Calculated properties

PBEsol on HSE06 geometries run on tetragonal rutile tin dioxide, Cd_Sn center, charge 0, spin 1, about D2h symmetry, nucleus: Sn with 6 O at 2.06 Å, 3.72 Å from the atom with the most spin, mean of 4 alike (remark: the isotropic part lacks core polarization) finished: ¹¹⁹Sn isotropic hyperfine parameter = 10.3 MHz, ¹¹⁹Sn dipolar hyperfine coupling T (A∥ = a_iso + 2T) = -0.25 MHz